{"formula": "β-Ga₂O₃", "case": "S at the O position neighboring interstitial H, on the O site with 3 Ga neighbours at a mean 1.91 Å, net spin 1 μB at charge +2 and 0 μB at charge +1", "xc": "r2SCAN meta-GGA", "remark": "one charge is never the lowest (negative U); the pair isn't bound at some charges; this method missed its lab check", "double donor level (+/2+) above E_v [eV]": 0.08, "double donor level (+/2+) below E_c [eV]": 2.94}
{"formula": "baddeleyite (ZrO₂)", "case": "N at the O position neighboring Ti at the Zr position, in its lowest form at each charge", "xc": "r2SCAN meta-GGA", "remark": "not checked against measurements", "triple donor level (2+/3+) above E_v [eV]": 1.01, "pressure derivative of the (+3/+2) level position above the valence-band maximum [meV/GPa]": -9, "pressure derivative of the (+3/+2) level depth below the conduction-band minimum [meV/GPa]": 10}
{"formula": "ferroelectric LiNbO₃", "sg": "No. 161", "case": "Se at the O position", "xc": "r²SCAN with HSE06 band edges", "remark": "the host's gap is unsure", "transition level (2+/4+) above E_v [eV]": 2.36, "transition level (2+/4+) below E_c [eV]": 2.67, "transition level (0/2+) above E_v [eV]": 2.85, "transition level (0/2+) below E_c [eV]": 2.18}
{"formula": "surplus Mg atom in BPSG with three B and two P atoms per 14 Si atoms", "case": "mean over cells' lowest sites", "xc": "PBEsol on r²SCAN geometries", "remark": "not checked against measurements; the glass is a bond-switching model", "transition level (0/2+) above E_v [eV]": 2.33}
{"formula": "low quartz (SiO₂)", "case": "Ge at the Si position neighboring N at the O position, in its lowest form at each charge", "xc": "HSE06 hybrid DFT", "remark": "not checked against measurements", "acceptor level (-/0) above E_v [eV]": 3.60, "pressure derivative of the (0/-1) level position above the valence-band maximum [meV/GPa]": 17, "pressure derivative of the (0/-1) level depth below the conduction-band minimum [meV/GPa]": 88}
{"formula": "MgZn₃Se₄", "sg": "No. 215", "case": "Ga at the Mg position, an ordered alloy", "xc": "HSE06 + a hydrogenic model with r²SCAN's band mass", "remark": "the host's gap may be too narrow; this method missed its lab check", "donor level (0/+) above E_v [eV]": 2.61, "donor level (0/+) below E_c [eV]": 0.03}
{"formula": "sinoite (Si₂N₂O)", "case": "antisite O on the N sublattice, net spin 0 μB at charge +1 and 1 μB at charge 0", "xc": "DD-r²SCAN", "remark": "one charge is never the lowest (negative U)", "donor level (0/+) above E_v [eV]": 5.46, "donor level (0/+) below E_c [eV]": 2.59}
{"formula": "zinc-blende GaAs", "sg": "F-43m", "case": "S on As's site next to a vacancy of As, net spin 0 μB at charge 0 and 1 μB at charge -1", "xc": "DD-r²SCAN", "remark": "the same atoms are lower as another defect; it has rearranged away from the named sites", "acceptor level (-/0) above E_v [eV]": 0.67, "acceptor level (-/0) below E_c [eV]": 0.68}
{"formula": "C-type La₂O₃", "case": "Mg at the La position, on the 8a site with 6 O neighbours at a mean 2.45 Å", "xc": "r²SCAN with HSE06 band edges", "remark": "r2SCAN misplaces the host's 4f levels; the host's gap may be too narrow; the carriers probably lie mostly on the host's atoms; this method missed its lab check", "double donor level (+/2+) above E_v [eV]": 0.70, "double donor level (+/2+) below E_c [eV]": 4.22, "transition level (-/+) above E_v [eV]": 1.17, "transition level (-/+) below E_c [eV]": 3.76}
{"formula": "wurtzite GaN", "sg": "P63mc", "case": "Li on Ga's site next to Si on Ga's site, in its lowest form at each charge", "xc": "r2SCAN meta-GGA", "remark": "not checked against measurements", "acceptor level (-/0) above E_v [eV]": 0.37, "pressure derivative of the (0/-1) level position above the valence-band maximum [meV/GPa]": -6, "pressure derivative of the (0/-1) level depth below the conduction-band minimum [meV/GPa]": 42}
{"formula": "AlN", "case": "Pt at the Al position, net spin 2 μB at charge -1 and 1 μB at charge -2", "xc": "r2SCAN meta-GGA", "remark": "this method missed its lab check", "double acceptor level (2-/-) above E_v [eV]": 3.08, "double acceptor level (2-/-) below E_c [eV]": 1.83}
{"formula": "stibnite Sb₂S₃", "sg": "No. 62", "case": "Sn at the S position, on the 4c site with 3 Sb neighbours at a mean 2.75 Å", "xc": "DD-RSH-CAM", "transition level (2+/4+) above E_v [eV]": 0.87, "transition level (2+/4+) below E_c [eV]": 0.95, "transition level (0/2+) above E_v [eV]": 0.87, "transition level (0/2+) below E_c [eV]": 0.95, "transition level (2-/0) above E_v [eV]": 1.42, "transition level (2-/0) below E_c [eV]": 0.39}